Crystal  Space group  Case  Functional  Remark  Result
S-covered Ir(100) at a coverage of 6.8 S atoms/nm², starting from the clean surface  -  reaction S(g) → S(surface), lateral cell area of 1.18 nm²  rev-vdW-DF2//r2SCAN+rVV10  r2SCAN+rVV10 missed its lab check  mean reaction energy between zero coverage and this coverage -5.79 eV
amorphous HfAl2O5  -  one H2 molecule, at one cell's lowest site, centred 2.29 Å from the nearest atom of the undisturbed glass, closest contact H to O 2.01 Å  r2SCAN on r2SCAN+rVV10 geometries  not checked against measurements; a learned potential made the glass; for the intact gas, which may also react with the glass  solution energy (relative to the free gas, negative if bound) 0.46 eV
hydroxylated (001)-oriented monoclinic ZrO₂ surface with 7.5 × 10¹⁴ bridging OH/cm²  -  band of the O-H stretch of OH bonded to two Zr (4 modes per cell), lateral cell size 1.1 nm²  HSE06-D3(BJ)  -  average interatomic distance in the bonds that stretch 0.957 Å
bare Si(100), with buckled dimers (p(2×2))  -  band of the Si-Si stretch of Si bonded to three C and Si (mixed with the motion of the slab's own bonds; one mode per cell) at the reacting site after the step SiMe3(NMe2) → SiMe3* + NMe2*, 1.2 nm² cell  GGA-PBEsol  the product may have lower forms  average interatomic distance in the bonds that stretch 2.364 Å
low quartz (silicon(IV) oxide)  -  substitutional iridium impurity at the silicon site (IrSi), charge -2, spin 1/2, about C1 symmetry, nucleus: O with 1 Si at 1.58 Å and 1 Ir at 2.03 Å, 2.03 Å from the atom with the most spin  HSE  the sign means little, as η is near 1  ¹⁷O quadrupole coupling constant 3.74 MHz; asymmetry parameter η 1
elementary step NiCl₂* → NiCl* + Cl* on NiAl(110) (Al/Ni termination) precovered with 7.5 Cl nm⁻²  -  simulation cell of 0.94 nm² in the surface plane  harmonic transition-state theory on optB88-vdW//rev-vdW-DF2  the same calculation in rev-vdW-DF2 missed its lab check on clean surfaces' barriers; the saddle has no imaginary mode on a rigid slab; the layer rearranges into a higher form than its reference, and a lower one may exist  log10(k_rev/s⁻¹) at 300 °C, per site at unit coverages 3.3; log10 γ (reaction probability per gas-phase collision with the surface, no blocking by the layer, 300 °C) 0.0
amorphous multicomponent oxide with In, Ga and Zn cations in a mole ratio of 1:4:1  -  Ga atom (bonded to 4 O; 3.40 Å from the defect) at an O vacancy holding one H (charge -1; as H on metal; the missing O was bonded to 1 In, 1 Ga and 2 Zn; nearest metals Zn at 1.9 Å, Zn at 2.0 Å, Ga at 2.2 Å, In at 2.2 Å and Ga at 3.4 Å)  LAK on r2SCAN geometries  such values missed their lab check; a learned potential made the glass; metals trap two of the electrons, and in HSE06 such forms are almost never as stable as charge +1; includes a lasting rearrangement of the glass; the sign means little, as η is near 1  ⁷¹Ga NMR quadrupolar coupling parameter C_Q -7.9 MHz
hafnium zirconate (HfZrO₄)  Pc, monoclinic  tungsten–carbon complex (WHf–CO), polar orthorhombic phase, Hf and Zr in alternate (001) planes, charge +1, spin 1/2, on the O site with 2 Hf and 1 Zr at a mean 2.11 Å, about C1 symmetry, nucleus: W with 1 C at 1.85 Å and 6 O at 1.99 to 2.28 Å, part of the defect, 1.85 Å from the atom with the most spin  DD-PBE0 on HSE06 geometries  this charge is never the stable one  local spin population from Voronoi analysis 0.190 electrons
gaseous BH(tBu)2  -  name: bis(tert-butyl)borane  G0W0@ωB97X-D3(BJ)//ωB97X-D3(BJ)  -  IE of occupied level 7, numbered from the top with degenerate levels merged 13.8 eV; IE of occupied level 8, numbered from the top with degenerate levels merged 15.0 eV; IE of occupied level 9, numbered from the top with degenerate levels merged 15.4 eV; IE of occupied level 10, numbered from the top with degenerate levels merged 16.6 eV; IE of occupied level 11, numbered from the top with degenerate levels merged 18.2 eV; IE of occupied level 12, numbered from the top with degenerate levels merged 19.1 eV
ZrSi2  Cmcm  free-standing 0.42 nm diameter [001] nanowire, 3 atoms per repeat, as ZrSi2  r²SCAN  -  fraction of bulk bonds broken in the ideal cut (bond cutoff 3.27 Å) 62 %; fraction of undercoordinated atoms in the ideal bulk-cut structure 100 %
hexagonal elemental ruthenium (Ru)  P6₃/mmc, hexagonal  randomly distributed substitutional Sn on Ru sites, 6.2 for every 100 atomic sites of the perfect crystal  LDA on PBEsol geometries  -  g(E_F), electronic density of states per atom at the Fermi level 0.82 states/(eV atom)
bare, unpassivated (101) surface of the anatase polymorph of TiO₂  -  surface Ti atom (bonded to 5 O, and to Cl of the adsorbate; 0.6 Å below the adsorbate-free surface's top heavy atom) beside reacted SiCl4 (split into Cl3Si (on O and Ti) and Cl (on Ti)), adsorbate coverage of 0.86 per nm²  HSE06 ΔSCF on r2SCAN+rVV10 geometries  its lab check passed, but had no case like this; other products may be lower; less sure for a transition metal in a compound  Ti 2p3/2 core-level shift with respect to the substrate line 0.14 eV
thermal ALD of CuAl2 on Al-terminated θ-CuAl2(001) from Cu(hfac)(cod), then AlI3, then H2  -  doses: 10 Pa for 2 s then 100 Pa for 10 s then 100 Pa for 10 s, with 5 s purges, cod: 1,5-cyclooctadiene, hfac: hexafluoroacetylacetonate  a mean-field microkinetic model on RPBE//rev-vdW-DF2 (worse than guessing on published processes)  this model missed its lab check; the precursor already loosens a ligand as it lands; the model has no sink for the precursor's carbon, so any that stays limits growth; saturation is unsure, as dense layers rebuild the surface; no growth of CuAl2, with solid C favoured; that may be false, as this functional puts deposition too far uphill; not yet steady  net number of Al atoms deposited per unit area per cycle at 200 °C -0.052 atoms/nm²; net number of Cu atoms deposited per unit area per cycle at 200 °C -0.026 atoms/nm²
(2×1)-reconstructed Ge(100) surface with each dimer capped by one SH and one H and all SH on the same side of the row  -  band of the rock of CH3 bonded to N (the 2nd highest in wavenumber of 3 such; 3 modes per cell) at the reacting site after the step S-H* + Hf(NMe2)4 → S-Hf(NMe2)3* + HNMe2, lateral cell size 1.3 nm²  GGA-PBEsol  not checked against measurements; the product may have lower forms  integrated IR absorption intensity per cell, polarised along the surface normal 5.0 km/mol
monoclinic hafnium dioxide  -  niobium–calcium complex (NbHf–CaHf), charge state -1  r²SCAN  -  mean QTAIM charge q(Hf) of 2 atoms 4.4 Å from the centre of the defect 2.65 e; q_Bader(Hf) for one atom 4.5 Å from the defect center 2.64 e
amorphous ternary oxide containing indium and gallium in a mole ratio of 1 to 1  -  O atom (neighbours Ga at 1.89 Å (which has 4 O), Ga at 1.93 Å (4 O), Ga at 1.94 Å (4 O); 2.34 Å from the defect) at an O vacancy (charge 0; the missing O was bonded to 2 In and 2 Ga; nearest metals In at 2.0 Å, Ga at 2.0 Å, Ga at 2.4 Å, In at 2.9 Å and In at 3.4 Å)  r²SCAN  not checked against measurements; a learned potential made the glass; with the core hole its sign may differ  O 1s binding energy shift in the initial-state approximation, relative to the O mean in the pristine film 1.11 eV; O 1s binding energy shift in the initial-state approximation, relative to the same atom without the defect 0.95 eV
GaF3(01-12) with one added GaF3 unit  -  ligand transfer F* + SiCl2(CH3)2 → Cl* + SiFCl(CH3)2, which hands Cl to the added Ga atom (originally bonded to 6 F), 2.01 nm² cell  r2SCAN+rVV10  this method missed its lab check on barriers; a bond has opened before the start, over an unknown barrier; a higher saddle may lie on the way; a more strongly bound state lies off this path; includes a rearrangement after desorption; the barrier may be largely the molecule's release from another site  overall barrier including desorption (largest rise from any state to a later one) 1.26 eV
amorphous ternary oxide containing indium and gallium in a mole ratio of 3 to 1  -  O atom (bonded to 3 In and 1 Ga; 3.68 Å from the defect) at interstitial H (charge +1; as a hydroxyl; nearest metals In at 2.5 Å, In at 2.7 Å, In at 2.9 Å, In at 3.0 Å and In at 3.1 Å)  LAK on r2SCAN geometries  such values missed their lab check; a learned potential made the glass  NQCC C_Q for ¹⁷O -1.83 MHz
hydroxylated α-Al2O3(0001), with 15.3 bridging OH per nm²  -  N atom (in a molecule with no bond to the surface; bonded to H, N and C; donating an H bond to O) of intact adsorbed benzotriazole, coverage 0.73 per nm²  r2SCAN ΔSCF on r2SCAN+rVV10 geometries  not checked against measurements  core-level N 1s binding-energy shift (relative to N bonded to H, C and N in gaseous benzotriazole) -1.77 eV; initial-state part of the N 1s shift (relative to N bonded to H, C and N in gaseous benzotriazole) -0.80 eV; final-state (screening) part of the N 1s shift (relative to N bonded to H, C and N in gaseous benzotriazole) -0.97 eV
Si monovacancy on the mixed Mo–Si termination of C11b MoSi₂(110)  -  unreconstructed surface  PBEsol + transition-state theory with r2SCAN vibrations  the same calculation in r2SCAN missed its lab check on pure metals' adatoms; this ideal face wouldn't be stable in equilibrium  log10 of the single-defect diffusivity in the [1̄10] direction in cm² s⁻¹ at 300 °C -8.3
β-Si3N4(0001) with 6.0 NH2 and 6.0 NH per nm²  -  etch step (*N)2SiF2 + HF(g) + HF(g) → (*N)SiF3 + *NH + HF(g) (HF breaking the Si-N back bond, with a second HF as the proton's relay; once the site has reacted with 1 HF; the site also has a dative bond to *NH2), 1.50 nm² cell  rev-vdW-DF2//r2SCAN+rVV10  r2SCAN+rVV10 missed its lab check on barriers; a barrierless path may exist; a higher saddle may lie on the way; a lower path may exist; the saddle covers only a later part of the step; the saddle covers only part of the step  E_a,rev (from the adsorbed products) 0.62 eV
cubic copper (Cu)  Fm3̄m, cubic  Sb solute atom at the (111) surface, antimony adatom in a threefold fcc hollow of the terrace, coverage of one atom per 7.6 Å of step, on unreconstructed vicinal (332) with terraces of width 11.7 Å and close-packed B steps exposing triangular microfacets  GGA-PBEsol  not checked against measurements; on a coarse k-mesh  relative energy (lowest-energy terrace adatom site set to zero) 0.02 eV
bare 4H-SiC(11-20)  -  Cl atom (in C2H6ClSi; bonded to Si, and to Si of the surface) of reacted SiMe3Cl (split into C2H6ClSi (on C and Si) and CH3 (on Si)), coverage 0.93 per nm²  HSE06 ΔSCF on r2SCAN+rVV10 geometries  its lab check passed, but had no case like this; other products may be lower  Cl 2p3/2 binding energy (referenced to the vacuum level of the adsorbate-free surface, calibrated to one measured line) 205.83 eV
magnesium monoxide (MgO)  -  sodium–nitrogen complex (NaMg–NO), charge 0, spin 1, about C2v symmetry, nucleus: O with 6 Mg at 2.09 to 2.13 Å, 2.92 Å from the atom with the most spin, mean of 4 alike  PBEsol on HSE06 geometries  -  isotropic ¹⁷O hyperfine constant A_iso -1.67 MHz; ¹⁷O dipolar hyperfine coupling T (A∥ = a_iso + 2T) -4.09 MHz; ¹⁷O quadrupole coupling constant 0.57 MHz; local spin population from Voronoi analysis 0.048 electrons
GeS₂ with an amorphous structure  -  reaction Ge-S + HCl → Ge-Cl + H-S of one molecule with one Ge-S bond, for one representative 2.22 Å Ge–S bond, attacked Ge coordinated by 4 S, leaving S by 2 Ge, Ge–S–Ge angle 106°  rev-vdW-DF2 on r2SCAN+rVV10 geometries  the same calculation in r2SCAN+rVV10 missed its lab check on reaction energies; a learned potential made the glass  reaction energy relative to the gas-phase molecule and the pristine glass (negative = exothermic) 0.15 eV
one H atom on suspended single-layer 1H-MoS₂ with one upper-face S replaced by O  -  landing geometry for approach from above  rev-vdW-DF2 on r2SCAN+rVV10 geometries  -  total m_spin 1 μ_B
bare bixbyite Y2O3(111)  -  C atom (bonded to H and 2 O, and to O of the surface) of intact adsorbed HCOOH, coverage 0.52 per nm²  r2SCAN+rVV10  at best metastable, as a reacted form is lower  C–H bond length 1.10 Å; smallest bonded C–O distance 1.31 Å; maximum C–O bond length 1.53 Å; interatomic distance of the C-O bond (adsorbate to substrate) 1.42 Å; height along the surface normal, measured from the adsorbate-free slab's topmost heavy atom 1.0 Å
Ge_P-doped InAlP₂ (P-4m2) at 6.25% site fraction, 1.4×10²¹ Ge/cm³  -  ordered alloy, periodic array of neutral dopants, at the undoped r2SCAN lattice, site symmetry mm2  r²SCAN  not checked against measurements  ⟨d_NN⟩ around Ge 2.516 Å; shortest nearest-neighbour bond length at the germanium atom 2.436 Å; maximum nearest-neighbour distance of Ge 2.596 Å; deviation of the germanium position from the ideal site 0.08 Å; average first-nearest-neighbor (1NN) distance at the host site prior to substitution 2.463 Å
CaMgSi₂O₆ with an amorphous structure  -  reaction Ca-O + H2 → Ca-H + H-O of one molecule with one Ca-O bond, at one 2.24 Å bond picked for a low transition state, with the attacked Ca bonded to 5 O, and the leaving O to 1 Si, 1 Mg and 1 Ca at angles of 99° and 107° to the bond  r2SCAN+rVV10  a learned potential made the glass; other bonds change too  zero-point shift in the energy of the molecular precursor state at the bond (free gas and empty glass as reference) 0.14 eV
amorphous multicomponent oxide with In, Ga and Zn cations in a mole ratio of 3:1:1  -  O atom (neighbours In at 2.05 Å (which has 6 O), In at 2.12 Å (6 O), In at 2.15 Å (6 O), In at 2.53 Å (6 O)), sample 7, generated by quenching, no defect introduced, smeared by 1 eV, energy axis anchored to the peak position measured for ZnO  r2SCAN with a full core hole  such values missed their lab check; a learned potential made the glass  leading-edge position of the O K-edge XAS at σ_abs = 0.25 Mb 531.80 eV; absorption-weighted mean photon energy ⟨E⟩ at the O K edge from 528 to 548 eV 538.45 eV; energy position of peak 1 of 2 in the O K-edge X-ray absorption near-edge structure 533.4 eV; energy of the 2nd of 2 peaks in the O K-edge XANES 538.7 eV
bare AlN(10-10)  -  intact adsorbed Cl2, coverage 1.08 per nm²  r2SCAN on r2SCAN+rVV10 geometries  at best metastable, as a reacted form is lower  vacuum level with the adsorbate relative to that of the adsorbate-free surface 1.03 eV
a Ga vacancy near the interface of amorphous Al2O3 on amorphous InGaZnO4  -  2.2 Å into the amorphous InGaZnO4 from interface 1  HSE  one site in one model; the glass itself may hold the carrier; an unsure charge correction; this method missed its lab check  defect level (-1/-3) above E_V of a-InGaZnO₄ 1.91 eV